When a C–In defect pair ($\mathrm{C_{O}}$–$\mathrm{In_{Hf}}$) in m-hafnium dioxide (charge +3, on the O site with 3 Hf at 2.04 to 2.14 Å, atom: O with 1 C at 1.40 Å and 2 Hf at 2.13 to 2.18 Å, 1.4 Å from the defect) is calculated with r2SCAN, the QTAIM atomic charge of O in the ground state is -1.26 e and the change in O Bader charge relative to the perfect crystal is 0.03 e. When a Hf–S defect pair ($\mathrm{Hf_{Si}}$–$\mathrm{S_{O}}$) in α-quartz silicon dioxide [No. 154] (charge 0, atom: O with 1 Si at 1.60 Å and 1 Hf at 1.92 Å, 1.9 Å from the defect) is calculated with r2SCAN, the QTAIM atomic charge of O in the ground state is -1.43 e and the change in O Bader charge relative to the perfect crystal is 0.19 e. We ran r2SCAN on a Ca–Ge defect pair ($\mathrm{Ca_{Ga}}$–$\mathrm{Ge_{Ga}}$) in beta-gallia (charge 0, on the Ga site with 6 O at 1.94 to 2.07 Å and the Ga site with 4 O at 1.84 to 1.87 Å, atom: O with 1 Ge at 1.73 Å, 1 Ga at 1.84 Å and 1 Ca at 2.21 Å, 1.7 Å from the defect) and found that its QTAIM atomic charge of O in the ground state is -1.32 e and its change in O Bader charge relative to the perfect crystal is -0.02 e. We ran r2SCAN on a Hf–vacancy defect pair ($\mathrm{Hf_{La}}$–$\mathrm{V_{O}}$) in hexagonal lanthanum(III) oxide (charge +1, on the O site with 6 La at 2.73 Å, atom: O with 1 Hf at 2.04 Å and 3 La at 2.43 to 2.48 Å, 2.0 Å from the defect) (remark: leaves out electrons in basins with no nucleus) and found that its QTAIM atomic charge of O in the ground state is -1.36 e and its change in O Bader charge relative to the perfect crystal is 0.00 e. We ran r2SCAN on r2SCAN+rVV10 geometries on a surface O atom (bonded to 3 Al; 1.3 Å below the adsorbate-free surface's top heavy atom) beside intact adsorbed MeOH on pristine am-Al$_2$O$_3$ surface (coverage = 0.90/nm2) (remark: one small patch, and a learned potential made the glass; at best metastable, as a reacted form is lower) and found that its atoms-in-molecules (AIM) charge on O in the ground state is -1.65 e and its Bader atomic charge q(O) in the core-hole final state, hole charge counted is -0.92 e. We ran r2SCAN on an Al–Ta defect pair ($\mathrm{Al_{Zr}}$–$\mathrm{Ta_{Hf}}$) in HfZrO$_4$ (hafnium zirconate) [No. 7] (-2 charge state, polar o-phase, Hf and Zr ordered on alternate (001) planes) and found that its partial charge q from Bader analysis of one O atom 3.0 Å away from the defect center, the lower in signed value of 2 types there is -1.41 e, its average Bader charge of 2 O atoms 3.0 Å from the defect center (higher-valued of 2 types at that distance) is -1.30 e, its partial charge q from Bader analysis of one O atom 3.2 Å away from the defect center, the lower in signed value of 2 types there is -1.42 e, its Bader charge of one O atom 3.2 Å from the defect center (higher value of the 2 types at that distance) is -1.33 e, its net atomic charge from Bader analysis for one O atom 3.8 Å from the center of the defect is -1.40 e and its net atomic charge from Bader analysis for one O atom 3.9 Å from the center of the defect is -1.36 e.